{"compound": "reaction IrCp(CO)2* → Ir(CO)2* + (Cp)* on Si-terminated IrSi(011) (axes b < a < c)", "method": "RPBE//rev-vdW-DF2", "ETS − EIS, with the adsorbed reactant as initial state [eV]": 0.09, "transition-state energy referenced to the vapour-phase reactant [eV]": -0.25}
{"compound": "amorphous Ga-Zn mixed oxide with a molar Ga-to-Zn ratio of 1:2", "system": "Zn atom (bonded to 5 O at 2.07 to 2.39 Å), sample 1, generated by quenching, no defect introduced", "method": "LAK on r²SCAN geometries", "remark": "such values missed their lab check; a learned potential made the glass", "nuclear quadrupole coupling constant C_Q of ⁶⁷Zn [MHz]": 20.5}
{"compound": "unsupported (101) nanosheet comprising 4 cationic layers of orthorhombic Pca21-Hf0.5Zr0.5O2", "system": "polarization along c, alternating Hf and Zr planes, 1×2 supercell, 1 O²⁻ moved from the negative to the positive surface per 74 Å² cell", "method": "r²SCAN+rVV10", "remark": "not checked against measurements; it may have no barrier to the lower form; only metastable", "ECN of cation layer 1 from the P+ surface": 5.3, "ECN of cation layer 2 from the P+ surface": 6.6, "ECN of cation layer 3 from the P+ surface": 6.4, "ECN of cation layer 4 from the P+ surface": 4.9}
{"compound": "Si(100)-(2×1):Cl with one Cl on each dimer atom", "system": "etch step (*Ge)2(*GeCl)SiCl + Cl(g) → (*Ge)2SiCl2 + *GeCl• (Cl• breaking the Si-Ge dimer bond, from the Si side; Ge in place of three of the site's Si neighbours), 1.18 nm² surface cell", "method": "HSE06-D3(BJ)//r²SCAN+rVV10", "remark": "this method missed its lab check on barriers; its electronic state is in doubt; other bonds change too; semilocal DFT tends to lower or remove radicals' barriers; the etchant has already bound at the start; the saddle may be that of another motion; without the halogen atom's spin-orbit coupling", "relative energy of the transition state, with the separated reactants as zero [eV]": -0.73}
{"compound": "α-cristobalite SiO2(101) surface with 4.9 single silanol groups per nm²", "system": "C atom (in C8H23HfN4; bonded to 2 H, N and C; one of 2 alike) of the adsorbed product of the step O-Hf(NEtMe)3* + Me2NNH2 → O-Hf(NEtMe)2(NHNMe2)* + HNEtMe (earlier: Hf(NEtMe)4 binds at O-H and loses NEtMe as HNEtMe), adsorbed at a surface density of 0.61 × 10¹⁴ per cm²", "method": "r²SCAN ΔSCF on r²SCAN+rVV10 geometries", "remark": "its lab check passed, but had no case like this; the product may have lower forms", "C 1s core-electron binding energy (CEBE) from the adsorbate-free substrate's vacuum level on a scale anchored to one measured line [eV]": 290.51}
{"compound": "CNH* → NH* + C* on Si-terminated TaSi2(10-12)", "method": "rev-vdW-DF2", "remark": "this method missed its lab check; the barrier may be far too high, as the path may not begin at the reactant's lowest pose", "ETS − EIS, with the adsorbed reactant as initial state [eV]": 1.15}
{"compound": "reaction cyclo[CH2CH2CH2CH2CH2]* → cyclo[CH2CH2CH2CH2CH]* + H* on Si-terminated hexagonal MoSi2(10-11)", "method": "rev-vdW-DF2", "remark": "this method missed its lab check; the barrier may be too low, as DFT didn't follow the whole path", "ETS − EIS, with the adsorbed reactant as initial state [eV]": 1.40, "transition-state energy referenced to the vapour-phase reactant [eV]": 0.96}
{"compound": "amorphous InGaZnO4", "system": "O atom (bonded to 1 In, 1 Ga and 2 Zn; 3.53 Å from the defect) at an O vacancy holding one H (charge +1; as H on metal; the missing O was bonded to 1 In, 1 Ga and 1 Zn; nearest metals Ga at 2.0 Å, Zn at 2.0 Å, In at 2.5 Å, Zn at 3.2 Å and In at 3.4 Å)", "method": "r²SCAN", "remark": "such values missed their lab check; a learned potential made the glass", "C_Q(¹⁷O) [MHz]": -2.23, "EFG asymmetry parameter η": 0.37}